a shorted capacitor of wurtzite ZnO (0001) between Co(0001) electrodes (8 cation planes thick, hcp Co strained to fit the film, abrupt single-domain model) was studied in LDA on r2SCAN+rVV10 geometries (remark: the same calculation in HSE06 missed its lab check; an electrode reconstructed; carriers spilled into the film in r2SCAN+rVV10, so barriers and fields reflect a pinned band edge, not the interface), where its electron SBH at the interface on the tail side of the polarization vector equals -0.75 eV, its electron barrier height for polarization directed toward the interface equals -0.03 eV, its EF − EV at the interface that the polarisation points away from equals 1.50 eV and its hole Schottky barrier height with polarization pointing toward the interface equals 0.78 eV.